According to DFT (r2SCAN), the vacancy–Si complex (Vac_C–Si_C) in 4H-SiC (4H polytype, charge +2, C1 symmetry, local vibrational mode: the 2nd highest of 2, in a phonon gap) has a fraction of the mode's kinetic energy localized on the defect's Si atom of 0.43, an E_kin(atom)/E_kin(mode) for one Si at 2.16 Å from the defect Si of 0.21, an E_kin(atom)/E_kin(mode) for one Si at 2.19 Å from the defect Si of 0.12, an E_kin(atom)/E_kin(mode) for one Si at 2.15 Å from the defect Si of 0.10 and a vibration angle of the defect's Si atom with respect to the c-axis of 67 degrees. At the optB88-vdW level, clean C54-TiSi₂(001) with adsorbed MoOCl₄ (adsorbed as the whole molecule, 0.64 per square nanometre) (remark: partly dissociated, with a bond stretched by over 18%; the thin slab distorts; the surface is metastable, as it has a lower form; at best metastable, as a reacted form is lower in r2SCAN+rVV10) shows a closest bonding distance of adsorbate O to surface Ti of 1.81 Å. According to rev-vdW-DF2, tmeda adsorbed on Ni/Si-terminated NiSi(111) (tmeda: tetramethylethylenediamine) has a shortest interfacial N–Si bond, adsorbate N to surface Si of 2.11 Å, a longest C-N bond length in the adsorbate of 1.50 Å and a C–C bond length in the adsorbate of 1.53 Å. According to RPBE, Rh on Mo's site in alpha-MoSi2 in I4/mmm (remark: not checked against measurements) has a lowest eigenvalue of the elastic dipole tensor (positive for lattice expansion) of -2.7 eV, a P_2, elastic dipole tensor eigenvalue with P_1 ≤ P_2 ≤ P_3 (positive for expansion) of 1.0 eV and a maximum eigenvalue of the elastic dipole tensor P_ij (positive = expansive) of 1.0 eV.